Calculated properties

| crystal | space group | case | theory | remark | surface energy [J/m2] |
|---|---|---|---|---|---|
| Y5Ni2 | C2/c | (312) surface, no spin | r2SCAN | - | 1.14 |
| La3Pt2Au3Bi intermetallic | P-62m | (20-21)-oriented surface | PBEsol | - | 0.92 |
| WC-type MoN(30-31) | - | - | r2SCAN | - | 1.84 |
| Pd3TiS4 | Pm-3n | (110) surface | PBEsol | perhaps lowered by a distortion | 0.20 |
| P3N5(100) | P2_1/c | - | r2SCAN | - | 0.73 |
| V3Mn3Fe4Si2C2 | F-43m | (111) surface | r2SCAN | - | 2.17 |
| Tc2OBr2Cl4 | C2/m | (40-1) surface | r²SCAN+rVV10 | - | 0.15 |
| AgAlO2 (silver aluminum oxide) | P6_3/mmc | (20-21)-oriented surface | r2SCAN | may be polar | 1.27 |
| SnZn2GeP4(213) | I-4 | - | r2SCAN | may be polar | 0.99 |
| Li2LaV2O6 | P4/mmm | (100) surface | r2SCAN | - | 1.01 |
| CuCr4VS8 (copper chromium vanadium sulfide) | Pmma | (110)-oriented surface | r2SCAN | - | 0.72 |
| TiO (titanium oxide) | P-62m | (10-11)-oriented surface | r2SCAN | - | 1.73 |
| ZrNi4Ag intermetallic | F-43m | (111)-oriented surface, no spin | r2SCAN | - | 2.22 |
| TaMn2Fe6 intermetallic | I4_1/amd | (112)-oriented surface | r2SCAN | - | 2.39 |
| TmFe2Te4 (thulium iron telluride) | P-3m1 | (0001)-oriented surface | r2SCAN | - | 0.03 |
| K3BiTe3 (potassium bismuth telluride) | P2_13 | (100)-oriented surface | r²SCAN+rVV10 | - | 0.28 |
| UOs3B | Pm-3m | (100) surface | PBEsol | - | 2.06 |
| KCo2S2 (potassium cobalt sulfide) | I4/mmm | (103)-oriented surface | r2SCAN | - | 0.46 |
| Nb2FeMnLaCa2BaO12(010) | Cc | - | r2SCAN | - | 1.32 |
| MnRhIr intermetallic | P4/mmm | (102)-oriented surface | r2SCAN | - | 2.66 |
| Nb6InTe3Se5(12-30) | P-6 | - | r2SCAN | - | 0.75 |
| Na3VO4·3H2O | R3 | (11-20) surface | r2SCAN | - | 0.57 |
| FeNi2 intermetallic | Cmmm | (311)-oriented surface | r2SCAN | - | 2.23 |
| CO | Pnma | (211) surface | r²SCAN+rVV10 | - | 0.06 |
| MoN9(110) | Pm-3m | - | PBEsol | - | 0.08 |
| Co8Ni3Pt5 intermetallic | P4/mmm | (114)-oriented surface | r2SCAN | - | 1.90 |
| LaCo4Ru | Cmmm | (201) surface | r2SCAN | - | 1.80 |
| LiBe4P3 | R-3m | (10-14) surface | r2SCAN | - | 0.55 |
| HgReCl6 (mercury rhenium chloride) | R-3 | (11-26)-oriented surface | r²SCAN+rVV10 | - | 0.28 |
| MnFe2PtB2 (manganese iron platinum boride) | I4_1md | (114)-oriented surface | r2SCAN | - | 1.97 |
| CdZnTe2 | I-42d | (110) surface | r²SCAN+rVV10 | - | 0.40 |
| CoCu7 intermetallic | Fm-3m | (100)-oriented surface | r2SCAN | - | 1.79 |